DFT results

DFT-r2SCAN gives RhPt₂Ag (No. 123) a Rh magnetic moment of 1.13 μB and a Pt magnetic moment of 0.34 μB.

DFT-r2SCAN predicts that YFe₃Ga₂ (No. 191) has an Y magnetic moment of -0.38 μB, a Fe magnetic moment of 2.48 μB and a Ga magnetic moment of -0.12 μB.

DFT-r2SCAN predicts that ScZr₄TiSi₄ (No. 83) has a Sc magnetic moment of 0.21 μB and a Zr magnetic moment of 0.09 μB.

DFT-r2SCAN gives NiPd₆Zn₂ (No. 69) a Ni magnetic moment of 1.16 μB.